Computed values

gas-phase dissociation n-C4H10 → nBu + H, parent molecule: butane by CCSD(T)//ωB97X-D3(BJ) (remark: not checked against measurements) => dissociation energy at 0 K 4.29 eV
gas-phase dissociation PCl2(OSiMe3) → PCl(OSiMe3) + Cl by B2GP-PLYP-D3(BJ)//ωB97X-D3(BJ) (remark: not checked against measurements) => dissociation energy at 0 K 3.44 eV
gas-phase dissociation RhCp(thf) → RhCp + THF, thf: tetrahydrofuran by r2SCAN-D4//ωB97X-D3(BJ) (remark: not checked against measurements) => dissociation energy at 0 K 0.90 eV
the gas-phase dissociation RuF2(CO)4 → RuF2(CO)3 + CO by PBE0-D3(BJ)//ωB97X-D3(BJ) (remark: not checked against measurements) => dissociation energy at 0 K 1.00 eV
gas-phase dissociation Zr(tBu)Cl3 → Zr(tBu)Cl2 + Cl by ωB97M-V//ωB97X-D3(BJ) (remark: not checked against measurements) => dissociation energy at 0 K 5.05 eV
gas-phase SnF<sub>3</sub>Cl fragmenting into SnF<sub>2</sub>Cl and atomic fluorine by PBE0-D3(BJ)//ωB97X-D3(BJ) (remark: not checked against measurements) => dissociation energy at 0 K 4.40 eV
unimolecular gas-phase decomposition of Si(NSi<sub>2</sub>H<sub>6</sub>) to Si + NSi<sub>2</sub>H<sub>6</sub> by PBE0-D3(BJ)//ωB97X-D3(BJ) (remark: not checked against measurements) => dissociation energy at 0 K 4.44 eV
gas-phase dissociation Nb(NMe2)4 → Nb(NMe2)3 + NMe2 by ωB97M-V//ωB97X-D3(BJ) (remark: not checked against measurements) => dissociation energy at 0 K 3.58 eV
Ga(NH<sub>2</sub>)<sub>2</sub> + NH<sub>2</sub> dissociation channel of the isolated Ga(NH<sub>2</sub>)<sub>3</sub> molecule by PBE0-D3(BJ)//ωB97X-D3(BJ) (remark: not checked against measurements) => dissociation energy at 0 K 3.68 eV
gas-phase NHCl<sub>2</sub> fragmenting into NCl<sub>2</sub> and atomic hydrogen by PBE0-D3(BJ)//ωB97X-D3(BJ) (remark: not checked against measurements) => dissociation energy at 0 K 3.18 eV
the gas-phase dissociation VH2 → VH + H by ωB97M-V//ωB97X-D3(BJ) (remark: not checked against measurements) => dissociation energy at 0 K 2.55 eV
gas-phase dissociation Ni(OMe) → Ni + OCH3 by ωB97M-V//ωB97X-D3(BJ) (remark: not checked against measurements) => dissociation energy at 0 K 2.77 eV
gas-phase dissociation NiCl2(NMe3) → NiCl2 + NMe3 by B2GP-PLYP-D3(BJ)//ωB97X-D3(BJ) (remark: not checked against measurements) => dissociation energy at 0 K 1.49 eV
gas-phase dissociation SnCl2(OiPr) → SnCl(OiPr) + Cl by ωB97M-V//ωB97X-D3(BJ) (remark: not checked against measurements) => dissociation energy at 0 K 1.82 eV
gas-phase Si(O)HBr fragmenting into SiOBr and atomic hydrogen by B2GP-PLYP-D3(BJ)//ωB97X-D3(BJ) (remark: not checked against measurements) => dissociation energy at 0 K 3.39 eV
gas-phase dissociation Bi(OMe)2 → Bi(OMe) + OCH3 by B2GP-PLYP-D3(BJ)//ωB97X-D3(BJ) (remark: not checked against measurements) => dissociation energy at 0 K 2.24 eV